rocksalt CaO, stress-free, space group Fm-3m by PBEsol (remark: not checked against measurements) → lowest Γ-point optical phonon frequency (16-atom cell, no LO-TO splitting) 179 cm⁻¹, max. optical phonon freq. at Γ (16-atom cell, no NAC) 471 cm⁻¹
gas-phase reaction NiHF → Ni + HF by PBE0-D3(BJ) (remark: not checked against measurements; a ground state's spin is unsure) → reaction enthalpy change, ΔH$_{rxn}$ (298 K) 124.0 kJ mol⁻¹, entropy change of the reaction at 298 K and 1 bar 94 J/(mol K)